## ordered K1.5Li0.5UTe3 (C2/m, #12)
HSE06 results
theoretical E_g: 1.9 eV

## Tm2MgGe2 (P4/mbm, #127)
r2SCAN results
Fermi-level DOS projected onto Tm 5d orbitals (per eV per Tm atom): 0.41
Fermi-level DOS projected onto Ge 4s orbitals (per eV per Ge atom): 0.003
Fermi-level DOS projected onto Ge 4p orbitals (per eV per Ge atom): 0.13

## BaSr2Zn3 (P4/mmm)
r2SCAN results
plasma energy: 4.43 eV
v_F,rms: 5.98 ×10⁵ m/s
figure of merit ρ_0λ: 16.0 ×10⁻¹⁶ Ω m²
lowest Drude plasma frequency: 4.00 eV
maximum plasma frequency: 4.63 eV
ρλ along the most favorable axis: 14.3 ×10⁻¹⁶ Ω m²

## antifluorite dicalcium germanide
r2SCAN results
incompressibility: 38 GPa